First-principles data

optB88-vdW run on (100)-oriented Ag2GeS2Te surface (space group Imm2), thickness t = 6.2 Å finished: calculated minimum direct energy gap = 1.078 eV
HSE06 run on YInV2O8 (space group I-4m2), Ti at the vanadium position (site 2 of 2), 1-in-8 replacement finished: calculated largest Eg near the Fermi energy = 3.477 eV, calculated electronic gap between occupied and empty levels = 0.735 eV, net μ_spin per cell = 1 μB, maximum site-projected spin moment = 0.232 μB
r2SCAN run on Fe3Ni (space group I4/mmm) finished: average DOS within approximately ±0.4 eV of the Fermi level = 0.624 states/eV per atom, spin polarisation in the vicinity of the Fermi level = -57.61 %, maximum site-projected spin moment = 3.041 μB
HISS run on Zr3Ir2RhAl3 (space group P31m), neutral C interstitial, 27-atom cell finished: average DOS within approximately ±0.4 eV of the Fermi level = 0.402 states/eV per atom
r²SCAN+D3(BJ)-ATM run on (10-11)-oriented zeta-V4C3 surface, thickness t = 12.5 Å finished: calculated electronic band gap = 0.00 eV
HSE06 run on L12 FePd3, Rh at the Pd position, 1-in-24 replacement (remark: doubtful) finished: net μ_spin per cell = 38.05 μB
PBEsol run on Ti2NbNi3Cu3Al3 (space group Imm2) finished: average DOS within approximately ±0.4 eV of the Fermi level = 0.389 states/eV per atom, modulus of rigidity (Hill average) = 65.14 GPa, polycrystalline Young's modulus (Hill) = 173.5 GPa, highest Γ-point phonon frequency of the simulation cell = 332.6 cm⁻¹, mixing enthalpy with respect to F-43m TiNiCuAl and F-43m NbNiCuAl = -15.31 meV atom⁻¹, Poisson's ratio (Voigt–Reuss–Hill average) = 0.332
HISS run on AuBiO2 (space group P21/m), (010) surface, 10.9 Å film finished: ionisation energy = 5.89 eV
TASK run on Ru2Si (space group Pnma), Li at the Si position, 1-in-8 replacement finished: average DOS within approximately ±0.4 eV of the Fermi level = 0.799 states/eV per atom
HSE06 run on (010)-oriented Rb4Hg2O surface (space group C2/m), thickness t = 10.7 Å finished: WF = 1.94 eV
MACE-MPA-0 (machine-learned potential) run on NbIrNi4 (space group F-43m), neutral Ir-on-Nb antisite, vs. pure elements, 24 atoms/cell finished: defect formation energy = 2.49 eV
SCAN run on Mg6SSe5 (space group C2/m) finished: hole effective mass mh* harmonically averaged over directions = 0.424 m_e